{"compound": "Rb2Cd2TeO6", "space_group": "C2/m", "method": "r2SCAN shifted to the HSE06 gap", "index of refraction at 589 nm for light polarized perpendicular to the ab-plane": 1.79, "refractive index for 589 nm light polarised parallel to the a-axis": 1.86, "index of refraction for b-polarized light (589 nm)": 1.86}
{"compound": "CaSn(PO4)2", "space_group": "No. 15", "method": "r2SCAN shifted to the HSE06 gap", "index of refraction for b-polarized light (589 nm)": 1.66, "refractive index at 589 nm at 15° to the c axis": 1.67, "refractive index at 589 nm in a direction 43° from the a axis": 1.70}
{"compound": "CsCeSeS", "space_group": "P-6m2", "method": "r2SCAN+rVV10 shifted to the HSE06 gap", "ordinary-ray index of refraction at a wavelength of 589 nm": 2.13, "nc(589 nm)": 2.05}
{"compound": "Sr2CoN2 (strontium cobalt nitride)", "space_group": "No. 12", "method": "r2SCAN shifted to the HSE06 gap", "index of refraction for b-polarized light (589 nm)": 2.57, "refractive index at 589 nm at 20° to the c axis": 3.04, "refractive index at 589 nm in a direction 54° from the a axis": 3.62}
{"compound": "alpha-BaZr(PO4)2", "method": "r2SCAN shifted to the HSE06 gap", "index of refraction for b-polarized light (589 nm)": 1.67, "refractive index at 589 nm in a direction 36° from the a axis": 1.69, "refractive index at 589 nm at 40° to the c axis": 1.72}
{"compound": "SrAcAlS4 (strontium actinium aluminum sulfide)", "space_group": "No. 11", "method": "r2SCAN+rVV10 shifted to the HSE06 gap", "index of refraction for b-polarized light (589 nm)": 2.29, "refractive index at 589 nm in a direction 46° from the a axis": 2.31, "refractive index at 589 nm at 28° to the c axis": 2.34}
{"compound": "monoclinic lithium metazirconate", "space_group": "No. 15", "method": "r2SCAN shifted to the HSE06 gap", "refractive index at 589 nm for light polarized almost perpendicular to the bc plane": 1.92, "index of refraction for b-polarized light (589 nm)": 1.94, "refractive index at 589 nm at 6° to the c axis": 1.99}
{"compound": "Sn(SCN)F", "space_group": "No. 62", "method": "r2SCAN+rVV10 shifted to the HSE06 gap", "refractive index for 589 nm light polarised parallel to the a-axis": 2.35, "index of refraction for b-polarized light (589 nm)": 2.00, "nc(589 nm)": 2.12}
{"compound": "La2CoSnO6 (lanthanum cobalt tin oxide)", "space_group": "No. 12", "method": "r2SCAN+U shifted to the HSE06 gap", "RI (589 nm, ⊥ bc plane)": 2.09, "index of refraction for b-polarized light (589 nm)": 2.10, "nc(589 nm)": 2.15}
{"compound": "titanium sesquioxide", "space_group": "No. 71", "method": "r2SCAN+U shifted to the HSE06 gap", "refractive index for 589 nm light polarised parallel to the a-axis": 2.30, "index of refraction for b-polarized light (589 nm)": 2.32, "nc(589 nm)": 2.38}
{"compound": "YbHAt", "space_group": "No. 129", "method": "r2SCAN+rVV10 shifted to the HSE06 gap", "ordinary-ray index of refraction at a wavelength of 589 nm": 2.54, "nc(589 nm)": 2.46}
{"compound": "Cs2Ag2PuSe4 (cesium silver plutonium selenide)", "space_group": "No. 12", "method": "r2SCAN+rVV10 shifted to the HSE06 gap", "index of refraction for b-polarized light (589 nm)": 2.38, "refractive index at 589 nm in a direction 11° from the a axis": 2.43, "refractive index at 589 nm at 30° to the c axis": 2.57}
{"compound": "CaTi4(AsO4)6", "space_group": "No. 148", "method": "r2SCAN shifted to the HSE06 gap", "ordinary-ray index of refraction at a wavelength of 589 nm": 1.91, "nc(589 nm)": 1.90}
{"compound": "CaInF5 (calcium indium fluoride)", "space_group": "No. 15", "method": "r2SCAN shifted to the HSE06 gap", "nc(589 nm)": 1.41, "index of refraction for b-polarized light (589 nm)": 1.42, "RI (589 nm, ⊥ bc plane)": 1.43}
{"compound": "Na2CuP4O12", "space_group": "No. 15", "method": "r2SCAN shifted to the HSE06 gap", "refractive index at 589 nm in a direction 44° from the a axis": 1.52, "refractive index at 589 nm at 38° to the c axis": 1.54, "index of refraction for b-polarized light (589 nm)": 1.57}
{"compound": "C8H18N8O4S2", "space_group": "P21/c", "method": "r2SCAN+rVV10 shifted to the HSE06 gap", "refractive index at 589 nm at 42° to the c axis": 1.67, "index of refraction for b-polarized light (589 nm)": 1.70, "refractive index at 589 nm in a direction 24° from the a axis": 1.94}
{"compound": "C22H14N2", "space_group": "No. 2", "method": "r2SCAN+rVV10 shifted to the HSE06 gap", "refractive index at 589 nm for light polarized at 17° to b": 1.56, "refractive index at 589 nm in a direction 40° from the a axis": 1.83, "refractive index at 589 nm in a direction 51° from the a axis": 2.51}
{"compound": "Bi4SnTe7", "space_group": "P-3m1", "method": "r2SCAN+rVV10 shifted to the HSE06 gap", "ordinary-ray index of refraction at a wavelength of 589 nm": 6.35, "nc(589 nm)": 6.97}
{"compound": "K2LiNbO4 (potassium lithium niobium oxide)", "space_group": "No. 14", "method": "r2SCAN shifted to the HSE06 gap", "refractive index at 589 nm in a direction 37° from the a axis": 1.74, "refractive index at 589 nm at 35° to the c axis": 1.75, "index of refraction for b-polarized light (589 nm)": 1.76}
{"compound": "CsAgYCl6 (cesium silver yttrium chloride)", "space_group": "No. 5", "method": "r2SCAN+rVV10 shifted to the HSE06 gap", "refractive index at 589 nm in a direction 34° from the a axis": 1.50, "refractive index at 589 nm at 39° to the c axis": 1.90, "index of refraction for b-polarized light (589 nm)": 1.97}
{"compound": "Mg2InIrO6 (magnesium indium iridium oxide)", "space_group": "No. 146", "method": "r2SCAN shifted to the HSE06 gap", "ordinary-ray index of refraction at a wavelength of 589 nm": 1.83, "nc(589 nm)": 1.51}
{"compound": "AsP5", "space_group": "Cm", "method": "r2SCAN+rVV10 shifted to the HSE06 gap", "refractive index at 589 nm at 13° to the c axis": 3.45, "refractive index at 589 nm in a direction 44° from the a axis": 3.95, "index of refraction for b-polarized light (589 nm)": 3.99}
{"compound": "Cu2ZnSiTeSe3", "space_group": "No. 8", "method": "r2SCAN shifted to the HSE06 gap", "index of refraction for b-polarized light (589 nm)": 3.12, "refractive index at 589 nm in a direction 6° from the a axis": 3.20, "index of refraction at 589 nm almost perpendicular to the ab-plane": 3.36}
{"compound": "Na2MgP2O7", "space_group": "No. 155", "method": "r2SCAN shifted to the HSE06 gap", "ordinary-ray index of refraction at a wavelength of 589 nm": 1.51, "nc(589 nm)": 1.50}